chalcopyrite ZGP / phonons at Γ and the response to a field (r²SCAN) / relative permittivity ε_r (static, AMSET input) 12.2 / effective polar optical phonon energy 46 meV
cubic antiperovskite Ca3PN / phonons at Γ and the response to a field (r²SCAN+rVV10) / relative permittivity ε_r (static, AMSET input) 38.5 / effective polar optical phonon energy 40 meV
monoclinic Rb2GeS3 [C2/m, monoclinic], temperature: 600, bands: hse06, carriers: holes, doping: 19 / phonons at Γ and the response to a field (r²SCAN) / relative permittivity ε_r (static, AMSET input) 7.3 / effective polar optical phonon energy 18 meV
monoclinic W2SbAs3O12 [Pm, monoclinic], temperature: 900, bands: hse06, carriers: electrons, doping: 19 / phonons at Γ and the response to a field (r²SCAN) / relative permittivity ε_r (static, AMSET input) 12.8 / effective polar optical phonon energy 75 meV
orthorhombic Ag2SiTe2Se [Cmc21, orthorhombic], temperature: 300, bands: hse06, carriers: holes, doping: 19 / phonons at Γ and the response to a field (r²SCAN+rVV10) / relative permittivity ε_r (static, AMSET input) 12.2 / effective polar optical phonon energy 20 meV
MgZnS2 [Pna21], temperature: 300, bands: hse06, carriers: holes, doping: 19 / phonons at Γ and the response to a field (r²SCAN+rVV10) / relative permittivity ε_r (static, AMSET input) 7.3 / effective polar optical phonon energy 47 meV
monoclinic SnSi2Te6 [C2/c, monoclinic], temperature: 300, bands: hse06, carriers: holes, doping: 19 / phonons at Γ and the response to a field (r²SCAN+rVV10) / relative permittivity ε_r (static, AMSET input) 12.7 / effective polar optical phonon energy 13 meV
chalcopyrite BeSnAs2 [I-42d] / phonons at Γ and the response to a field (r²SCAN) / relative permittivity ε_r (static, AMSET input) 13.3 / effective polar optical phonon energy 29 meV